Calculated properties

Within r²SCAN ΔSCF, a Ga atom (neighbours O at 1.78, 1.84 and 1.85 Å; H at 1.61 Å; nearest metal Ga at 2.80 Å; 1.61 Å from the defect) at an O vacancy holding two H (charge 0; as two H on metals; the missing O was bonded to 3 Ga; nearest metals Ga at 1.6 Å, Ga at 2.0 Å, Ga at 2.1 Å, Ga at 3.5 Å and Ga at 3.5 Å) in non-crystalline Ga-Zn oxide of metal composition Ga:Zn = 5:1 (remark: not checked against measurements; a learned potential made the glass) is found to have a core-level Ga 2p binding-energy shift (relative to its element's mean in the defect-free film) of 0.14 eV.
A Ga atom (neighbours O at 1.79, 1.83, 1.88 and 1.90 Å; nearest metal In at 2.91 Å) in amorphous indium gallium zinc oxide with an atomic ratio of In:Ga:Zn = 1:2:1 (defect-free, quenched sample 3) was studied in LAK ΔSCF on r²SCAN geometries (remark: not checked against measurements; a learned potential made the glass), where its core-level Ga 2p binding-energy shift (relative to its element's mean in the defect-free film) equals -0.04 eV.
A Ga atom (with a share of the trapped electrons; neighbours O at 1.87, 1.93 and 2.06 Å; nearest metal In at 2.85 Å; 1.55 Å from the defect) at an O vacancy (charge 0; the missing O was bonded to 2 In, 1 Ga and 1 Zn; nearest metals Ga at 1.5 Å, Zn at 2.2 Å, In at 2.3 Å, In at 2.8 Å and Ga at 3.3 Å) in amorphous InGaZnO4 (cooled at 270 K/ps) was studied in r²SCAN ΔSCF (remark: not checked against measurements; a learned potential made the glass), where its core-level Ga 2p binding-energy shift (relative to its element's mean in the defect-free film) equals -0.58 eV.
Within PBEsol ΔSCF on r²SCAN geometries, a F–F defect pair (F$_\text{i}$–F$_\text{N}$) in gallium mononitride (charge +1, atom: Ga with 3 N at 1.90 to 1.91 Å and 1 F at 1.93 Å, 1.9 Å from the defect) (remark: such values missed their lab check, which had only other elements) is found to have a core-level Ga 2p binding-energy shift (relative to the perfect crystal) of 0.96 eV.
A Ga atom (with a share of the trapped electrons; neighbours O at 1.85, 1.98, 2.03 and 2.05 Å; nearest metal Ga at 2.55 Å; 2.21 Å from the defect) at an O vacancy holding one H (charge -1; as H on metal; the missing O was bonded to 3 Ga; nearest metals Ga at 2.1 Å, Ga at 2.2 Å, Ga at 2.3 Å, Ga at 3.1 Å and Ga at 3.7 Å) in non-crystalline In-Ga oxide of metal composition In:Ga = 1:5 was studied in r²SCAN ΔSCF (remark: not checked against measurements; a learned potential made the glass; metals trap two of the electrons, and in HSE06 such forms are almost never as stable as charge +1; includes a lasting rearrangement of the glass; without the cell's charged background, about 0.2 eV higher per unit of positive charge), where its core-level Ga 2p binding-energy shift (relative to its element's mean in the defect-free film) equals -0.42 eV.
A Ga atom (neighbours O at 1.88, 1.90, 1.93 and 2.03 Å; H at 1.66 Å; nearest metal Zn at 2.89 Å; 1.66 Å from the defect) at an O vacancy holding two H (charge 0; as two H on metals; the missing O was bonded to 3 In and 1 Ga; nearest metals Ga at 1.8 Å, In at 2.3 Å, In at 2.7 Å, In at 2.7 Å and In at 3.4 Å) in amorphous indium gallium zinc oxide with an atomic ratio of In:Ga:Zn = 3:1:1 was studied in r²SCAN ΔSCF (remark: not checked against measurements; a learned potential made the glass), where its core-level Ga 2p binding-energy shift (relative to its element's mean in the defect-free film) equals -0.15 eV.
Within LAK ΔSCF on r²SCAN geometries, a Ga atom (neighbours O at 1.80, 1.83 and 1.90 Å; H at 1.72 Å; nearest metal Ga at 3.16 Å; 1.72 Å from the defect) at an O vacancy holding one H (charge +1; as H on metal; the missing O was bonded to 2 Ga and 1 Zn; nearest metals Ga at 1.9 Å, Zn at 1.9 Å, Ga at 2.4 Å, Ga at 3.7 Å and Zn at 3.9 Å) in amorphous In-Ga-Zn oxide (In:Ga:Zn = 1:3:2) (remark: not checked against measurements; a learned potential made the glass; without the cell's charged background, about 0.2 eV higher per unit of positive charge) is found to have a core-level Ga 2p binding-energy shift (relative to its element's mean in the defect-free film) of 0.15 eV.
A Ga atom (neighbours O at 1.83, 1.85, 1.86 and 1.90 Å; nearest metal Ga at 2.97 Å) in amorphous indium gallium zinc oxide with an atomic ratio of In:Ga:Zn = 2:3:1 (defect-free, quenched sample 1) was studied in HSE06 ΔSCF on r²SCAN geometries (remark: not checked against measurements; a learned potential made the glass), where its core-level Ga 2p binding-energy shift (relative to its element's mean in the defect-free film) equals 0.26 eV.
A Ga atom (neighbours O at 1.84, 2.00, 2.00 and 2.05 Å; H at 1.64 Å; nearest metal In at 3.29 Å; 1.64 Å from the defect) at an O vacancy holding one H (charge -1; as H on metal; the missing O was bonded to 1 In and 2 Ga; nearest metals In at 1.5 Å, Ga at 1.7 Å, Ga at 2.7 Å, Ga at 3.5 Å and In at 3.7 Å) in amorphous In-Ga oxide (In:Ga = 1:1) was studied in LAK ΔSCF on r²SCAN geometries (remark: not checked against measurements; a learned potential made the glass; metals trap two of the electrons, and in HSE06 such forms are almost never as stable as charge +1; without the cell's charged background, about 0.2 eV higher per unit of positive charge), where its core-level Ga 2p binding-energy shift (relative to its element's mean in the defect-free film) equals 0.14 eV.
A H–C defect pair (H$_\text{i}$–C$_\text{O}$) in beta-gallia (space group C2/m, No. 12) (charge -1, on the O site with 3 Ga at 1.84 to 1.94 Å, atom: Ga with 1 C at 1.94 Å and 5 O at 1.97 to 2.19 Å, 1.9 Å from the defect) was studied in PBEsol ΔSCF on r²SCAN geometries (remark: such values missed their lab check, which had only other elements), where its core-level Ga 2p binding-energy shift (relative to the same site in the perfect crystal) equals -0.96 eV and its core-level Ga 2p binding-energy shift (relative to the mean over Ga's sites in the perfect crystal) equals -1.02 eV.
Within r²SCAN ΔSCF on HSE06 geometries, a Ga atom (bonded to 4 O at 1.86 to 1.93 Å and 1 F at 1.91 Å; bonded to the added F; 0.8 Å into the amorphous InGaZnO4 from the interface) at an O vacancy with added F (charge +1; 2.3 Å into the amorphous InGaZnO4 from the interface) in a stack of bilayer of a-Al$_{2}$O$_{3}$ on top of a-InGaZnO$_{4}$ (remark: atoms' shifts narrowly missed their lab check; one small model of the interface) is found to have a core-level Ga 2p binding-energy shift (relative to the same atom without the defect) of 0.71 eV.
Within r²SCAN ΔSCF, a Ga atom (neighbours O at 1.80, 1.80, 1.82 and 1.92 Å; nearest metal Zn at 2.91 Å; 2.46 Å from the defect) at interstitial H (charge +1; as a hydroxyl; nearest metals Ga at 2.5 Å, Zn at 2.5 Å, Zn at 2.5 Å, Zn at 2.6 Å and Zn at 2.9 Å) in amorphous indium gallium zinc oxide with an atomic ratio of In:Ga:Zn = 1:1:4 (remark: not checked against measurements; a learned potential made the glass; without the cell's charged background, about 0.2 eV higher per unit of positive charge) is found to have a core-level Ga 2p binding-energy shift (relative to its element's mean in the defect-free film) of 0.11 eV.
A Ga atom (bonded to 5 O at 1.91 to 1.97 Å; 0.3 Å into the amorphous InGaZnO4 from the interface) in a stack of bilayer of a-SiO$_{2}$ on top of a-InGaZnO$_{4}$ was studied in PBEsol ΔSCF on HSE06 geometries (remark: atoms' shifts narrowly missed their lab check; one small model of the interface), where its core-level Ga 2p binding-energy shift (relative to the mean line inside the amorphous InGaZnO4) equals 0.44 eV, its initial-state part of the Ga 2p shift (relative to the mean line inside the amorphous InGaZnO4) equals 0.12 eV and its final-state (screening) part of the Ga 2p shift (relative to the mean line inside the amorphous InGaZnO4) equals 0.32 eV.
Within PBEsol ΔSCF on HSE06 geometries, a Ga atom (bonded to 4 As at 2.46 Å; 6.4 Å into the Al0.25Ga0.75As from the interface) in a stack of epitaxial Al$_{0.25}$Ga$_{0.75}$As constrained to the in-plane lattice of its GaAs(001) substrate (remark: atoms' shifts narrowly missed their lab check; one small model of the interface; the alloy is an ordered stand-in; includes this model's interface dipole) is found to have a core-level Ga 2p binding-energy shift (relative to the mean line inside the GaAs) of 0.04 eV, an initial-state part of the Ga 2p shift (relative to the mean line inside the GaAs) of 0.02 eV and a final-state (screening) part of the Ga 2p shift (relative to the mean line inside the GaAs) of 0.02 eV.
A Ga atom (bonded to 3 As at 2.57 to 2.81 Å; 2.7 Å from the defect's centre; 2.4 Å into the In0.5Ga0.5As from the interface) at O on As's site with added H (charge 0; 4.4 Å into the In0.5Ga0.5As from the interface) in a stack of Al$_{2}$O$_{3}$ on arsenic-terminated (001) In$_{0.5}$Ga$_{0.5}$As was studied in HSE06 ΔSCF (remark: atoms' shifts narrowly missed their lab check; one small model of the interface; the alloy is an ordered stand-in), where its core-level Ga 2p binding-energy shift (relative to the same atom without the defect) equals -0.84 eV.
Within LAK ΔSCF on r²SCAN geometries, a Ga atom (with a share of the trapped electrons; neighbours O at 1.84, 1.86 and 1.90 Å; nearest metal Zn at 2.55 Å; 1.73 Å from the defect) at an O vacancy (charge 0; the missing O was bonded to 1 In, 1 Ga and 2 Zn; nearest metals Ga at 1.7 Å, Zn at 1.7 Å, In at 1.8 Å, Zn at 2.3 Å and In at 3.4 Å) in amorphous indium gallium zinc oxide with an atomic ratio of In:Ga:Zn = 1:1:2 (remark: not checked against measurements; a learned potential made the glass) is found to have a core-level Ga 2p binding-energy shift (relative to its element's mean in the defect-free film) of -0.62 eV.
A Ga atom (neighbours O at 1.81, 1.82 and 1.84 Å; H at 1.65 Å; nearest metal In at 3.10 Å; 1.65 Å from the defect) at an O vacancy holding one H (charge +1; as H on metal; the missing O was bonded to 1 In, 1 Ga and 1 Zn; nearest metals Ga at 1.8 Å, In at 2.0 Å, Zn at 2.8 Å, In at 3.4 Å and Zn at 3.7 Å) in amorphous indium gallium zinc oxide with an atomic ratio of In:Ga:Zn = 5:1:6 was studied in LAK ΔSCF on r²SCAN geometries (remark: not checked against measurements; a learned potential made the glass; without the cell's charged background, about 0.2 eV higher per unit of positive charge), where its core-level Ga 2p binding-energy shift (relative to its element's mean in the defect-free film) equals 0.44 eV.
A Ga atom (with a share of the trapped electrons; neighbours O at 1.83, 1.87 and 1.96 Å; nearest metal Ga at 2.48 Å; 2.41 Å from the defect) at an O vacancy holding one H (charge -1; as H on metal; the missing O was bonded to 2 Ga and 1 Zn; nearest metals Ga at 1.9 Å, Zn at 1.9 Å, Ga at 2.4 Å, Zn at 3.2 Å and Ga at 3.3 Å) in amorphous Ga-Zn oxide (Ga:Zn = 1:1) was studied in HSE06 ΔSCF on r²SCAN geometries (remark: not checked against measurements; a learned potential made the glass; metals trap two of the electrons, and in HSE06 such forms are almost never as stable as charge +1; without the cell's charged background, about 0.2 eV higher per unit of positive charge), where its core-level Ga 2p binding-energy shift (relative to its element's mean in the defect-free film) equals -0.69 eV.
A Ga atom (bonded to 1 H at 1.83 Å and 4 N at 1.99 to 2.04 Å; bonded to the added H; 6.1 Å into the Al0.25Ga0.75N from the interface at the N face (000-1) of GaN) at interstitial H (charge -1; 5.4 Å into the Al0.25Ga0.75N from the interface at the N face (000-1) of GaN) in a stack of epitaxial Al$_{0.25}$Ga$_{0.75}$N constrained to the in-plane lattice of its GaN(0001) substrate was studied in HSE06 ΔSCF (remark: atoms' shifts narrowly missed their lab check; one small model of the interface; the alloy is an ordered stand-in; includes this model's interface dipole), where its core-level Ga 2p binding-energy shift (relative to the mean line inside the GaN without the defect) equals -0.61 eV.
Within r²SCAN ΔSCF, a Ga atom (with a share of the trapped electrons; neighbours O at 1.86, 1.89 and 1.97 Å; nearest metal Ga at 2.58 Å; 1.31 Å from the defect) at an O vacancy (charge 0; the missing O was bonded to 2 Ga and 1 Zn; nearest metals Ga at 1.3 Å, Ga at 1.3 Å, Zn at 3.0 Å, Zn at 3.0 Å and Zn at 3.5 Å) in amorphous In-Ga-Zn oxide (In:Ga:Zn = 1:3:6) (remark: not checked against measurements; a learned potential made the glass; includes a lasting rearrangement of the glass) is found to have a core-level Ga 2p binding-energy shift (relative to its element's mean in the defect-free film) of -0.49 eV.
A Ga atom (neighbours O at 1.83, 1.87 and 1.88 Å; H at 1.59 Å; nearest metal In at 2.87 Å; 1.59 Å from the defect) at an O vacancy holding one H (charge +1; as H on metal; the missing O was bonded to 1 In and 2 Ga; nearest metals Ga at 1.9 Å, Ga at 2.0 Å, In at 2.3 Å, In at 3.3 Å and Ga at 3.5 Å) in non-crystalline In-Ga oxide of metal composition In:Ga = 1:2 was studied in r²SCAN ΔSCF (remark: not checked against measurements; a learned potential made the glass; without the cell's charged background, about 0.2 eV higher per unit of positive charge), where its core-level Ga 2p binding-energy shift (relative to its element's mean in the defect-free film) equals 0.01 eV.
A Ga atom (neighbours O at 1.94, 1.97, 2.00, 2.02, 2.06 and 2.20 Å; nearest metal Zn at 2.87 Å) in amorphous In-Ga-Zn oxide (In:Ga:Zn = 5:1:3) (defect-free, quenched sample 4) was studied in LAK ΔSCF on r²SCAN geometries (remark: not checked against measurements; a learned potential made the glass), where its core-level Ga 2p binding-energy shift (relative to its element's mean in the defect-free film) equals -0.17 eV.
Within r²SCAN ΔSCF on HSE06 geometries, a Ga atom (bonded to 5 O at 1.83 to 2.11 Å; 2.2 Å from the defect's centre; 2.5 Å into the amorphous InGa3Zn2O8 from the interface) at an O vacancy (charge +2; 2.5 Å into the amorphous InGa3Zn2O8 from the interface) in a stack of bilayer of a-HfO$_{2}$ on top of a-InGa$_{3}$Zn$_{2}$O$_{8}$ (remark: atoms' shifts narrowly missed their lab check; one small model of the interface; includes a wider rearrangement of the stack) is found to have a core-level Ga 2p binding-energy shift (relative to the same atom without the defect) of 0.80 eV.
A random atom in non-crystalline Ga-Zn oxide of metal composition Ga:Zn = 1:2 (defect-free) was studied in HSE06 ΔSCF on r²SCAN geometries (remark: not checked against measurements; a learned potential made the glass), where its core-level Ga 2p binding-energy shift (relative to its element's mean in the defect-free film, mean over 4 sites) equals -0.23 eV, its core-level Ga 2p binding-energy shift (relative to its element's mean in the defect-free film, lowest of 4 sites) equals -0.61 eV, its core-level Ga 2p binding-energy shift (relative to its element's mean in the defect-free film, highest of 4 sites) equals 0.13 eV, its scatter (1σ) of the core-level Ga 2p binding-energy shift (over 4 sites) equals 0.33 eV, its core-level O 1s binding-energy shift (relative to its element's mean in the defect-free film, mean over 16 sites) equals 0.05 eV and its core-level O 1s binding-energy shift (relative to its element's mean in the defect-free film, lowest of 16 sites) equals -0.81 eV.